Calculated properties

Task: estimate the PBE0-D3(BJ)//ωB97X-D3(BJ) result for dissociative ionization of gaseous C(OH) to C + OH⁺ + 2 e⁻ by electron impact (remark: not checked against measurements).
Answer: thermochemical onset at 0 K 18.59 eV

Task: estimate the CCSD(T)//ωB97X-D3(BJ) result for the Ge(GeH3) + H⁺ + 2e⁻ channel in the electron ionization of gas-phase GeH(GeH3) (remark: not checked against measurements).
Answer: thermochemical onset at 0 K 16.50 eV

Task: estimate the B2GP-PLYP-D3(BJ)//ωB97X-D3(BJ) result for the gas-phase dissociative ionization e⁻ + MoO(Me-amd)2 → Mo(Me-amd)2 + O⁺ + 2 e⁻ (Me-amd: N,N'-dimethylacetamidinato) (remark: not checked against measurements).
Answer: thermochemical onset at 0 K 20.91 eV

Q: What does PBE0-D3(BJ)//ωB97X-D3(BJ) give for the gas-phase EI fragmentation Co(SiH3)(CO)3 + e⁻ → [Co(SiH3)(CO)2]⁺ (rearrangement ion) + CO + 2e⁻ (remark: not checked against measurements; the double hybrid and the other functionals disagree)?
A: The thermochemical onset at 0 K is 8.63 eV.

Q: What does ωB97M-V//ωB97X-D3(BJ) give for the gas-phase dissociative electron attachment e⁻ + MoOCl(NEt2) → MoOCl⁻ + NEt2 (remark: not checked against measurements; a ground state's spin is unsure)?
A: The thermochemical onset at 0 K is 1.81 eV.

Task: estimate the ωB97M-V//ωB97X-D3(BJ) result for the gas-phase dissociative ionization e⁻ + Si(NMe2)3(NEtMe) → Si(NMe2)3⁺ + NEtMe + 2 e⁻ (remark: not checked against measurements).
Answer: thermochemical onset at 0 K 9.09 eV

Q: What does PBE0-D3(BJ)//ωB97X-D3(BJ) give for the SiH3SiHCl + H⁺ + 2e⁻ channel in the electron ionization of gas-phase Si2H5Cl (parent molecule: chlorodisilane) (remark: not checked against measurements)?
A: The thermochemical onset at 0 K is 17.19 eV.

Task: estimate the ωB97M-V//ωB97X-D3(BJ) result for the gas-phase DEA channel ZrF4(thf) + e⁻ → F⁻ + ZrF3(thf) (thf: tetrahydrofuran) (remark: not checked against measurements).
Answer: thermochemical onset at 0 K 3.44 eV